Al₃InGaAs₅ (Pm, monoclinic); SCAN (remark: doubtful: it includes the strain energy of another functional's geometry); E_f: -0.49 eV atom⁻¹
ZnCdSn₂O₆ (R3, rhombohedral); MS2 (remark: doubtful: it includes the strain energy of another functional's geometry); E_f: -1.53 eV atom⁻¹